Calculated properties

alpha-GaN, Ca substituting for Ga paired with a N vacancy, charge +1, spin 1/2, about Cs symmetry, nucleus: Ga with 3 N at 1.88 to 1.90 Å, with the most spin, mean of 2 alike by DFT-HSE06 (remark: the isotropic part lacks core polarization) → ⁶⁹Ga principal hyperfine coupling constant (smallest in magnitude) 71.3 MHz, middle principal value of A(⁶⁹Ga) by magnitude 71.8 MHz, principal value of A(⁶⁹Ga) with the greatest magnitude 176 MHz